When HfZrTiPtS8 (space group P2/m) is calculated with HSE06+D3 (remark: doubtful: the cell and its end members may not have kept one structure), the ΔH_mix relative to Zr2TiPtS8 (P2/m) and Hf2TiPtS8 (P2/m) is 0.392 meV atom⁻¹.